First-principles data

Q: What does DFT (PBE) give for monoclinic ordered Hf1.5Zr1.5N2O3 (Cm) (applied [001]–[100] shear of +1.5%)?
A: The average electron effective mass is 1.06 mₑ.

Q: What does DFT (PBEsol) give for cubic In4Sb3N (P-43m) (remark: doubtful: it includes the strain energy of another functional's geometry)?
A: The E_f is 0.14 eV/atom.